Computed values

crystal; symmetry; experiment; theory; result
Ba2DyBiO6; Fm-3m; -; r²SCAN; "5p-projected electron count per Ba site in the occupied bands 5.9; centre of gravity of the occupied Ba 5p states with respect to the top of the valence band -10.80 eV; 5d-projected electron count per Dy site in the occupied bands 1.4; centre of gravity of the occupied Dy 5d states with respect to the top of the valence band -2.22 eV; 6s-projected electron count per Bi site in the occupied bands 0.9; centre of gravity of the occupied Bi 6s states with respect to the top of the valence band -8.16 eV"
Ca5Cu; Pmma; -; r²SCAN; "Ca–Cu nearest-neighbor distance 3.05 Å; shortest Ca–Ca distance 3.49 Å"
Na2HPO4·H2O; P-1; -; r²SCAN; "average QTAIM charge of Na 0.89 e; average QTAIM charge of H 0.63 e; average QTAIM charge of P 3.85 e; average QTAIM charge of O -1.51 e"
Cu2GeSe3; Cc; Cu2GeSe3 (ZnS type): density 5.65 g/cm³ (directly measured, not X-ray); r²SCAN; "rigidity modulus 29.6 GPa; tensile modulus 77.4 GPa; Poisson's ratio 0.31; density 5.61 g cm⁻³; bulk modulus under hydrostatic loading 67.5 GPa; universal anisotropy index A^U 0.79"
BaIrSnGe; P4/nmm; -; r²SCAN; ρλ product along the least favorable axis 97.4 ×10⁻¹⁶ Ω m²
Ca2NiAl4Si2; I4/mmm; -; r²SCAN; "imaginary part of the interband dielectric function at 3 eV 21; imaginary part of the interband dielectric function at 5 eV 8.1"
HgCoBr4; P-42c; -; r²SCAN+U+rVV10; "size of the Br NMR quadrupolar coupling CQ 207 MHz; highest ν_NQR(Br) 113 MHz"
CaMnTeO6; P312; -; r²SCAN+U; "size of the Mn NMR quadrupolar coupling CQ 6.29 MHz; highest ν_NQR(Mn) 1.89 MHz; principal EFG component Vzz at the Te site 3.77 ×10²¹ V/m²; EFG asymmetry (Te) 0.02; principal EFG component Vzz at the O site -9.48 ×10²¹ V/m²; EFG asymmetry (O) 0.91"